Computed values

Crystal, Symmetry, Case, Method, Remark, Result
HfPdNiAl, P-6m2, -, HISS, -, computed bandgap energy 0.00 eV
Cd2HgS3, P63mc, "neutral Cd vacancy (site 2 of 2), 36-atom cell", r2SCAN, "doubtful: the moment doesn't fit the electron count, so bands are partly filled on this k-mesh", total spin moment ms of the cell 1.115 μB; largest on-site spin moment 0.191 μB